First-principles data

substitutional fluorine impurity (F_O) in an amorphous oxide of Ga and Zn in the atomic ratio 2:1, on a threefold-coordinated O site with Ga (1.81, 1.88 Å) and Zn (1.99 Å) neighbors in the pristine host; DD-PBE0 (remark: a learned potential made the glass; not checked against measurements; one site in one model); ΔE for filling V_O with ½F₂ (q = 0 → +1, EF = E_CBM, negative if favorable): -3.11 eV; ΔE for filling V_O with ½F₂ (q = +2 → +1, EF = E_CBM, negative if favorable): -4.36 eV
the gas-phase dissociative electron attachment e⁻ + GaMe2 → GaMe + CH3⁻; ωB97M-V//ωB97X-D3(BJ) (remark: not checked against measurements); thermochemical threshold at 0 K: 1.31 eV
Co (P63/mmc), cleavage through a sheet of As on Co sites in the (0001) plane, 4.78 As per nm² or 1 per 4 primitive cells of the plane, neutral cell, cut between atomic planes 1.98 Å apart; PBEsol; largest site magnetic moment with the two halves pulled rigidly apart by 2.2 Å: 1.76 Bohr magnetons; largest local moment μ_max in the unrelaxed, widely separated halves: 1.76 Bohr magnetons
amorphous oxide of In and Ga in the atomic ratio 2:1, In atom (neighbours O at 2.11, 2.15, 2.18, 2.20 and 2.21 Å; nearest metal In at 3.13 Å; 2.14 Å from the defect) at an O vacancy (charge +1; the missing O was bonded to 3 In and 1 Ga; nearest metals In at 1.9 Å, In at 2.1 Å, Ga at 2.2 Å, In at 2.7 Å and Ga at 3.3 Å); LAK on r2SCAN geometries (remark: not checked against measurements; a learned potential made the glass; the isotropic part lacks core polarization; this form is never the stable one in HSE06); ¹¹⁵In hyperfine tensor average (Axx + Ayy + Azz)/3: 767 MHz; ¹¹⁵In A-tensor principal value (smallest by absolute value): 721 MHz; intermediate-magnitude principal value of the ¹¹⁵In hyperfine tensor: 722 MHz; A_max(¹¹⁵In) (hyperfine principal value of largest magnitude): 857 MHz
gas-phase dissociative electron attachment e⁻ + Nb(NEt2)3 → Nb(NEt2)2⁻ + NEt2; r2SCAN-D4//ωB97X-D3(BJ) (remark: not checked against measurements); thermochemical threshold at 0 K: 2.90 eV
amorphous mixed oxide of indium, gallium and zinc in the atomic proportions 3:1:2, O atom (bonded to 3 In and 1 Zn; 3.46 Å from the defect) at interstitial H (charge -1; as H on metal; nearest metals Ga at 1.8 Å, In at 1.8 Å, Zn at 2.9 Å, In at 3.0 Å and In at 3.3 Å); LAK on r2SCAN geometries (remark: such values missed their lab check; a learned potential made the glass; usually not the lowest form at this charge); nuclear quadrupole coupling constant C_Q of ¹⁷O: 3.18 MHz
intermediate of the gas-phase reaction Hf(CH3O)(MeCp)2(CH3) + cyclo[OSiH2OSiH2] → Hf(OSiH2OSiH2OCH3)(MeCp)2(CH3), singlet, with both the old and the new bonds; second reactant: a molecular model of a siloxane ring of two Si; surface modeled: silica; PBE0-D3(BJ)//ωB97X-D3(BJ) (remark: not checked against measurements); enthalpy minus the summed enthalpies of the isolated reactants, all at 298 K: -93.7 kJ/mol
4H-SiC(0001), with one OH on each top Si atom, ordered monolayer of the silanetriol C12H28O3Si (O-H* + R-Si(OH)3 → O-Si(OH)2R* + H2O, R = dodecyl), packing density 4.88 molecules/nm², 2 per supercell; rev-vdW-DF2 (remark: this kind of calculation missed its lab check; on the hexagonally stacked one of this polytype's two terraces; the silanes aren't cross-linked); SAM thickness (uncoated surface's top atom to molecules' top atom, H atoms excluded): 15.7 Å
the gas-phase dissociative ionization e⁻ + GeMe2(CF3) → GeMe(CF3)⁺ + CH3 + 2 e⁻; r2SCAN-D4//ωB97X-D3(BJ) (remark: not checked against measurements); thermochemical threshold at 0 K: 10.72 eV
regular aluminum-oxygen bond near the interface of amorphous Al₂O₃ on amorphous InGa₃Zn₂O₈, 1.9 Å into the amorphous Al2O3 from interface 1, total charge 0, reaction: Al-O + H2 → Al-H + H-O; RPBE (remark: one path at one site in one model; the bonds that change differ from those named; the end is hardly a minimum; not checked against measurements); activation energy for the reverse reaction, Ea,r: 0.02 eV; ΔE_rxn: 0.90 eV
an O vacancy near the interface of amorphous HfO2 on amorphous InGaZn4O7, 6.7 Å into the amorphous InGaZn4O7 from interface 1; HISS (remark: one site in one model; a metastable level in HSE06; the same calculation in HSE06 missed its lab check); ε(+1/0) − E_VBM, a-InGaZn₄O₇: 2.35 eV
tetragonal (P42/nmc) Hf0.5Zr0.5O2 with Gd on 6.25% of the cation sites and compensating vacancies on 1.56% of the O sites, clamped to the polar phase's (111) plane at +3% biaxial strain, in its own lowest orientation, one quasi-random Hf15Zr15Gd2O63 cell; r2SCAN+rVV10 (remark: the tetragonal cell is distorted, and is tetragonal only on average); effective coordination number of gadolinium: 7.7; average bond length of Gd: 2.365 Å; effective coordination number of hafnium: 6.3; average bond length of Hf: 2.126 Å; effective coordination number of zirconium: 6.5; average bond length of Zr: 2.157 Å
clean TiN(100) surface, tricarbonyl(trimethylenemethane)ruthenium adsorbed on a full inhibitor layer of pivalic acid (bound by tBuCOOH → C5H9O2* + ½ H2; 3.9 per nm²), less one molecule per cell,, 1.78 nm² slab cell, gas phase at 10 Pa; transition-state theory on r2SCAN+rVV10 (remark: not checked against measurements; with estimated vibrations); log10(θ) at adsorption-desorption equilibrium for the intact molecule, 250 °C, reactions ignored: -10.1
Ga dangling bond (back-bonds to two As and one O) near Al₂O₃ on In₀.₅Ga₀.₅As(001) with a cation-terminated surface, 0.5 Å into the In0.5Ga0.5As from interface 2, the lower cation-terminated (001) face of In0.5Ga0.5As against Al2O3, total charge 0, reaction: Ga-H + H′2 → Ga-H′ + HH′; HISS (remark: one path at one site in one model; the reactants have a lower arrangement; not checked against measurements); forward energy barrier: 0.24 eV; ΔE_rxn: -0.65 eV
the reaction 3 Mo(CO)6(g) + 1/2 Si2H6(g) → Mo3Si(s) + 18 CO(g) + 3/2 H2(g); ωB97M-V with measured sublimation enthalpies and rev-vdW-DF2's formation energy of the solid (remark: this method missed its lab check); reaction enthalpy at 298 K: 4.97 eV
polar orthorhombic (Pca21) ZrO2 with Gd on 6.25% of the cation sites and compensating vacancies on 1.56% of the O sites, (001) film at +3% biaxial strain, one quasi-random Zr30Gd2O63 cell; r2SCAN (remark: not checked against measurements); cell length a: 5.451 Å; b-axis lattice constant: 5.252 Å; lattice constant c: 5.057 Å
interstitial O in amorphous In-Ga oxide (In:Ga = 3:1), at a site where it rests at charge 0 as a peroxide ion, with O bonded to In at 2.12 Å, In at 2.13 Å, In at 2.63 Å, and O bonded to In at 2.16 Å, In at 2.41 Å, In at 2.54 Å; HISS (remark: a learned potential made the glass; not checked against measurements, and a related check on crystals missed; one site in one model); charge-state transition level (0/2−) under the CBM: 0.92 eV; charge-state transition level (0/2−) referenced to the VBM: 2.22 eV
InGaZnO₄ (amorphous), O atom (bonded to 2 In and 1 Ga; 3.14 Å from the defect) at an O vacancy holding two H (charge 0; as two H on metals; the missing O was bonded to 1 In, 1 Ga and 1 Zn; nearest metals Ga at 1.9 Å, Zn at 2.3 Å, In at 2.5 Å, Ga at 2.8 Å and Ga at 3.1 Å); LAK on r2SCAN geometries (remark: such values missed their lab check; a learned potential made the glass; includes a lasting rearrangement of the glass); nuclear quadrupole coupling constant C_Q of ¹⁷O: 5.39 MHz
the product complex of the gas-phase ligand exchange MoOCl3 + Al(CH3)3 → MoO(CH3)Cl2 + Al(CH3)2Cl, doublet; PBE0-D3(BJ)//ωB97X-D3(BJ) (remark: not checked against measurements); enthalpy minus the summed enthalpies of the isolated reactants, all at 298 K: -181.4 kJ/mol
gaseous CF2Cl, name: chlorodifluoromethyl radical; ωB97M-V//ωB97X-D3(BJ); C(2p) character of the hole left by vertical ionisation: 40 %; F(2p) character of the hole left by vertical ionisation: 20 %; Cl(3p) character of the hole left by vertical ionisation: 20 %; C(2s) character of the hole left by vertical ionisation: 14 %; share of the vertical-ionization hole orbital not accounted for by the isolated atoms' occupied shells: 6 %; root-mean-square (RMS) radius of the orbital from which the electron is removed in vertical ionization: 1.4 Å
loss of one H atom from adsorbed SiH₃ to the Si/Ti-terminated Ti₅Si₃(0001) surface, leaving SiH₂* and H*; r2SCAN+rVV10//rev-vdW-DF2 (remark: the same calculation in rev-vdW-DF2 missed its lab check; run without spin, with rev-vdW-DF2's change with spin added; the program warned about an electronic state); forward activation barrier from the adsorbed reactant: 0.68 eV
methylated amorphous SiO2 (a model of SiOCH), with 2.8 Si-CH3 and 1.4 OH per nm², reaction [C7H5O2]* + Ru(tmm)(CO)3 → [C7H5O2]Ru(tmm)(CO)2* + CO (Ru(tmm)(CO)3 = tricarbonyl(trimethylenemethane)ruthenium) at a full inhibitor layer of benzoic acid (bound by PhCOOH + OH* → C7H5O2* + H2O; 0.7 per nm²), 1.45 nm² cell, gas at 10 Pa; transition-state theory on HSE06-D3(BJ)//r2SCAN+rVV10 (remark: not checked against measurements; an unconfirmed saddle; one patch of a glass that a learned potential made; the slab may have a lower form; with estimated vibrations); log10 of the net rate per site in s⁻¹ at 150 °C, for this reaction in the absence of competing ones: -16.4; log10 of the net rate per site in s⁻¹ at 250 °C, for this reaction in the absence of competing ones: -13.4; log10 of the net rate per site in s⁻¹ at 350 °C, for this reaction in the absence of competing ones: -11.3
MoF₆_ads → MoF₅_ads + F_ads on silicon-terminated tetragonal MoSi₂(112); harmonic transition-state theory on RPBE//rev-vdW-DF2 (remark: the saddle is mainly another motion than the bond's breaking); base-10 logarithm of the forward reaction rate constant in s⁻¹ at 200 °C: 8.5; base-10 logarithm of the forward reaction rate constant in s⁻¹ at 300 °C: 9.2; base-10 logarithm of the forward reaction rate constant in s⁻¹ at 400 °C: 9.7; log10 of the reverse rate coefficient in s⁻¹ per surface site at 300 °C, for unit coverages of the reacting species: 2.5; log10 γ at 300 °C, γ = reaction probability per gas-surface collision: 0.0
one Sc atom on defect-free freestanding single-layer 1H-MoTe₂, at its energetically most favourable site; r2SCAN+rVV10; distance from the sheet's mid-plane: 0.00 Å; QB(Sc): 1.47 e; site-projected moment of Sc (Hirshfeld scheme): 0.19 Bohr magnetons; total spin moment of the cell: 1 Bohr magnetons; d_min(Sc–Mo): 2.57 Å; d_min(Sc–Te): 2.68 Å